{"formula": "amorphous HfO2 with 6.7×10¹⁴ OH/cm²", "case": "reaction O-H* + Hf(NMe2)4 → O-Hf(NMe2)3* + HNMe2 (Hf(NMe2)4 = tetrakis(dimethylamido)hafnium) at a full inhibitor layer of 1,2,4-triazole (bound by triazole + OH* → C2H2N3* + H2O; 4.2 per nm²), less one molecule per cell,, 1.19 nm² supercell", "xc": "r2SCAN+rVV10", "remark": "one patch of a glass that a learned potential made", "Bader charge on the reacting Hf atom in the transition state [e]": 2.48, "Bader charge on the reacting N atom in the transition state [e]": -1.24}